Crystal  Space group  System  expt.  Theory  Remark  Result
6H-ZnS  P63mc  (10-10) surface, 7.5 Å film  ZnS (phase not stated): electron affinity 3.9 eV (300 K)  HSE06@PBE  -  EA 3.60 eV
MgZnO2  P-4m2  Ag_Mg defect, 1 out of 8  -  optB88-vdW  -  total spin magnetic moment of the cell 1 μ_B; largest local spin magnetic moment μ_spin 0.323 μ_B
Ta2VN3 (10-11) surface  P-62m  film thickness 7.2 Å  -  DFT (PBEsol)  -  density of states within about 0.2 eV of the Fermi energy 0.495 states/eV per atom
TiSiO4 (titanium orthosilicate)  Pmn21  -  -  PBE+U  -  harmonic average of the effective mass of holes over crystal directions 1.722 m_e
Ca4Se3S  Pm-3m  -  -  HSE06@PBE  -  calculated band-gap energy 3.15 eV
ZrTiH4  C2/m  W_Zr defect, 1 out of 4  -  MS2  -  density of states within about 0.4 eV of the Fermi energy 0.431 states/eV per atom
CdMgSSe  P3m1  In substituting for Cd, 1 in 9  -  rSCAN  doubtful: the moment doesn't fit the electron count, so bands are partly filled on this k-mesh  total spin magnetic moment of the cell 0.750 μ_B; largest local spin magnetic moment μ_spin 0.199 μ_B
TaW (010) surface  Cmmm  film thickness 6.9 Å  -  DFT (PBE)  -  density of states within about 0.2 eV of the Fermi energy 0.873 states/eV per atom